Pm-3m LaSn3(110) on F-43m SiGe(110)
functional: r2SCAN+rVV10
remark: this method failed a lab check: work of separation
W_sep: 1.60 J m⁻²

TaB(010) (Cmcm) on top of ScPO4(110) (I41/amd)
functional: r2SCAN+rVV10
minimum interfacial distance: 2.08 Å
dipole potential step across the interface: 0.35 eV

crystalline VN on top of a-ZrO2, interfacial oxygen 4.5 nm⁻²
functional: r2SCAN with HSE06 band edges
remark: a learned potential made the glass; doubtful
Schottky barrier height for holes: 2.803 eV

MoO3(100) (Pnma) on top of HfSe2(0001) (P-3m1)
functional: r2SCAN+rVV10
W_sep: 0.18 J m⁻²
minimum interfacial distance: 3.04 Å
dipole potential step across the interface: 0.77 eV

film of Mn2Au(110) (I4/mmm) on Fe3Al2Si3(001) (P-1)
functional: r2SCAN+rVV10 with HSE06 band edges
remark: this method failed a lab check: a barrier's change between two metals on one substrate
Schottky barrier height for electrons: 0.81 eV
Schottky barrier height for holes: 0.19 eV

Ra(100) (Im-3m) on top of Yb(100) (Fm-3m)
functional: r2SCAN+rVV10
W_sep: 0.69 J m⁻²
minimum interfacial distance: 4.18 Å

La2TiO5(001) (Pnma)/InSb(110) (F-43m) heterointerface
functional: r2SCAN+rVV10 with HSE06 band edges
valence-band edge of La2TiO5 above that of InSb: -3.07 eV
conduction-band edge of La2TiO5 above that of InSb: 1.93 eV

Si(100) contacted by Ni3Si, with Er segregated at the interface
functional: DFT (r2SCAN)
interface energy: 0.21 J m⁻²

film of ZrPtGe(100) (Pnma) on Sr3Ti2O7(001) (I4/mmm)
functional: r2SCAN+rVV10 with HSE06 band edges
remark: this method failed a lab check: a barrier's change between two metals on one substrate
Schottky barrier height for electrons: 0.00 eV
Schottky barrier height for holes: 3.45 eV

CaMg2N2(0001) (P-3m1)/CaAgAs(0001) (P-62m) heterointerface
functional: r2SCAN+rVV10 with HSE06 band edges
valence-band edge of CaMg2N2 above that of CaAgAs: -1.93 eV

MnO(100) (Fm-3m)/InGaSb2(001) (P-4m2) [zincblende (100)] heterointerface
functional: r2SCAN+rVV10 with HSE06 band edges
valence-band edge of MnO above that of InGaSb2: -1.91 eV
conduction-band edge of MnO above that of InGaSb2: 0.98 eV

film of Cu2SnTe3(121) (Imm2) on BaNiO3(10-10) (P63/mmc)
functional: r2SCAN+rVV10 with HSE06 band edges
remark: this method failed a lab check: a barrier's change between two metals on one substrate
Schottky barrier height for electrons: 0.53 eV
Schottky barrier height for holes: 2.66 eV

F-43m InP(111)B on I4122 CdAs2(100)
functional: r2SCAN+rVV10 with HSE06 band edges
valence-band edge of InP above that of CdAs2: 0.17 eV
conduction-band edge of InP above that of CdAs2: 0.64 eV

BeO(11-20) (P63mc) on top of HfN(100) (Fm-3m)
functional: r2SCAN+rVV10
remark: this method missed its lab check
film k-value (static, out-of-plane): 6.70

Ag(111)–1L-PdS2 interface
functional: r2SCAN+rVV10 with HSE06 band edges
remark: this method failed a lab check: a barrier's change between two contacts, against spectra
Schottky barrier height for electrons: 0.435 eV
Schottky barrier height for holes: 1.802 eV

Si(100) contacted by WSi2, with O segregated at the interface
functional: r2SCAN with HSE06 band edges
remark: this method failed its lab check
Schottky barrier height for electrons: 0.63 eV
Schottky barrier height for holes: 0.49 eV

CdTe(110) contacted by HfRh
functional: DFT (r2SCAN)
interface energy: 0.39 J m⁻²

amorphous SiO2/predominantly crystalline HfO2 with an oxide layer of germanium at 10.9×10¹⁴ cations/cm²
functional: DFT (r2SCAN)
remark: a learned potential made the glass; this method failed its lab check
threshold voltage shift ΔVth: -0.323 V
thickness increase: 4.020 Å
energy difference ΔE per cation relative to the parent oxide crystal: 0.393 eV

film of NbP(001) (I41md) on GaN(10-10) (P63mc)
functional: r2SCAN+rVV10 with HSE06 band edges
remark: this method failed a lab check: a barrier's change between two metals on one substrate
Schottky barrier height for electrons: 1.17 eV
Schottky barrier height for holes: 2.03 eV

Sr2Si(100) (Pnma)/ThSiO4(110) (I41/amd) heterointerface
functional: r2SCAN+rVV10 with HSE06 band edges
valence-band edge of Sr2Si above that of ThSiO4: 5.19 eV
conduction-band edge of Sr2Si above that of ThSiO4: -0.82 eV

MgTiO3(0001) with a Ta(110) overlayer
functional: r2SCAN+rVV10
interfacial separation: 1.52 Å

quartz-structured GeO2(0001) with a Ni(001) overlayer
functional: r2SCAN+rVV10
remark: this method failed a lab check: a work of adhesion's change between two substrates
W_sep: 1.30 J m⁻²
adhesion work (no more than twice the surface energy of the metal): 1.30 J m⁻²
contact angle: 124 deg

film of Zr3Al3C5(0001) (P63/mmc) on ScPO4(100) (I41/amd)
functional: r2SCAN+rVV10 with HSE06 band edges
remark: this method failed a lab check: a barrier's change between two metals on one substrate
Schottky barrier height for electrons: 1.55 eV
Schottky barrier height for holes: 5.16 eV

TiN(001)/InP(001) interface with Ga substituted for In, 0.72·10¹⁴ at./cm²
functional: DFT (r2SCAN)
remark: an idealized interface; this method failed its lab check on Si and Ge
interface segregation energy with respect to a bulk-like site in InP: -0.21 eV